DFT results

Compound  Symmetry  System  Theory  Orientation-averaged phonon thermal conductivity at 300 K from the Boltzmann transport equation using r²SCAN and a modified mass for one element [W m⁻¹ K⁻¹]  Lattice thermal conductivity along the most conductive direction at 300 K (BTE, r2SCAN, atomic mass of one element changed) [W m⁻¹ K⁻¹]  Smallest principal component of the lattice thermal conductivity tensor at 300 K from the Boltzmann transport equation with r²SCAN and a modified mass for one element [W m⁻¹ K⁻¹]  κ$_{lat}$ anisotropy ratio (max/min) at 300 K from the r2SCAN phonon BTE with mass substitution on a single element  Mean phonon thermal conductivity of the isotopically pure crystal at 300 K from the Boltzmann transport equation in r2SCAN, with the mass of one element altered [W m⁻¹ K⁻¹]  Average frequency-normalised phonon broadening at 300 K from Boltzmann transport in r2SCAN with a modified mass for one element [%]
zinc-blende aluminum antimonide  -  temperature: 300, mass of: Al, mass: 40.0  Boltzmann equation in r2SCAN+rVV10, with Al's mass set to 40  59.02  59.02  59.02  1.00  60.71  0.26
zinc tungstate  #13  temperature: 300, mass of: O, mass: 8.0  Boltzmann equation in r2SCAN, with O's mass set to 8  5.33  8.09  3.11  2.60  5.38  2.25